1. Os (P63/mmc), neutral Os vacancy, 36-atom cell: GGA-PBEsol average outward breathing displacement of the defect's nearest neighbours -0.003 Å, largest displacement magnitude among host-lattice atoms 0.025 Å
2. (110) chalcopyrite CuInTe2 surface, 8.9 Å thin film: GGA-PBE E_vac − E_VBM 4.73 eV
3. BaCa2As2 (Cmc21), (100) surface, 6.9 Å film: GGA-PBEsol surface energy σ 0.78 J/m^2
4. LaY3O6 (P3m1): GGA-PBE (remark: doubtful: it includes the strain energy of another functional's geometry) ΔEf -3.53 eV atom⁻¹
5. (11-20) CuGa2SiN4 surface (P-6m2), 8.0 Å thin film: GGA-PBE E_vac − EF 5.07 eV
6. (010) beta-NaAlO2 surface, 10.6 Å thin film: GGA-PBEsol conduction band minimum below the vacuum level 2.73 eV
7. CGeSi6 (P3m1), Al_Ge defect, substitution level 1/4: SevenNet-l3i5 (machine-learned potential) ΔE_sub 0.30 eV
8. (110) chalcopyrite ZnSiAs2 surface (I-42d), 7.9 Å thin film: rSCAN E_vac − E_VBM 5.36 eV
9. CoPtPdNi (P4mm), (110) surface, 5.6 Å film: GGA-PBEsol E_vac − EF 5.16 eV
10. (101) La2Ni2In surface (P4/mbm), 3.5 Å thin film: GGA-PBE DOS within ~0.2 eV of EF 0.928 states/eV per atom
11. ordered ZrSi0.5Ge0.5 (Pmn2_1), Ga_Si defect, Ga doping level: 12.5%: r2SCAN meta-GGA DOS within ~0.4 eV of EF 0.299 states/eV per atom
12. CdZnS2 (P3m1), neutral Cd vacancy (site 4 of 4), 48-atom cell, from the pure elements: SCAN (remark: doubtful: it includes the strain energy of another functional's geometry) formation energy E_f 4.35 eV